Simulation summary

Cl6CsMgRh [No. 149] by r2SCAN => lowest zone-center optical phonon frequency (negative if imaginary) 43.21 cm⁻¹, mean electronic dielectric constant ε_∞ 2.900, mean long-wavelength refractive index 1.703, signed birefringence (n_ε − n_ω) -0.146
Cd6S5Se [No. 157] by PET-OMat-S (machine-learned potential) => lowest zone-center optical phonon frequency (negative if imaginary) 41.84 cm⁻¹, average κ_L at 300 K 9.871 W/mK, phonon thermal conductivity perpendicular to the c-axis at 300 K 9.339 W/mK, c-axis κ_lat at 300 K 10.94 W/mK, average lattice thermal conductivity of the isotopically pure crystal at 300 K 10.15 W/mK
ClF3H2Na2 [No. 6], ε_biax = +4.5% in the (001) plane by PBEsol => lowest zone-center optical phonon frequency (negative if imaginary) 55.20 cm⁻¹
Al2Cu3Ge [R-3m] by PET-OMat-S (machine-learned potential) => lowest zone-center optical phonon frequency (negative if imaginary) -65.67 cm⁻¹
As2Mg [No. 98] by PET-MAD-S 1.6 (machine-learned potential) => lowest zone-center optical phonon frequency (negative if imaginary) 76.14 cm⁻¹, average κ_L at 300 K 6.635 W/mK, phonon thermal conductivity perpendicular to the c-axis at 300 K 5.643 W/mK, c-axis κ_lat at 300 K 8.620 W/mK, average lattice thermal conductivity of the isotopically pure crystal at 300 K 6.697 W/mK
MoTa7 [No. 65], -2.4% biaxial strain in (010), no Poisson relaxation by EAM (force field) => lowest zone-center optical phonon frequency (negative if imaginary) 80.79 cm⁻¹
AgCl4In [No. 82], under an applied pressure of 3 GPa by PET-MAD-S 1.6 (machine-learned potential) => lowest zone-center optical phonon frequency (negative if imaginary) 38.09 cm⁻¹
Bi4Rh4SSe3 [No. 146], uniaxially strained by +1.6% along [11-20] by PBEsol => lowest zone-center optical phonon frequency (negative if imaginary) 74.84 cm⁻¹